DFT results

compound; space group; method; remark; result
Cr3MnO16V4; P2/m, monoclinic; r²SCAN+U; -; "ν (strongest IR line) 637 cm-1; band strength A of the most intense infrared absorption 5892 km/mol per formula unit; ΣI_IR/V (all modes) 86.11 km/mol per Å³; ratio of strongest-line to total infrared intensity (I_max/I_tot) 25 %; ω_max(Γ) without LO-TO splitting 997 cm-1"
Mg2O3Zn; Cmc2_1, orthorhombic; DFT-r2SCAN; -; ΔE_f -2.46 eV/atom
Cu3In; Pmmn, orthorhombic; DFT-r2SCAN; -; "majority-minus-minority spin polarisation of the current 0.00 %; smallest unscreened plasma frequency for any polarisation direction 7.74 eV; ω_p (maximum over directions) 8.70 eV; resistivity scaling figure of merit ρ_0 × λ 8.1 10⁻¹⁶ Ω m²; best-axis ρλ product 7.6 10⁻¹⁶ Ω m²; ρλ figure of merit along the least favorable axis 8.8 10⁻¹⁶ Ω m²"
NdRh2Al10; Cmcm; r²SCAN, for the best-conducting or the mean polarisation; above a zero of ε1 at 0.46 eV that is too damped to count; E_pl of the lowest plasmon mode (best-conducting or average polarization) 16.73 eV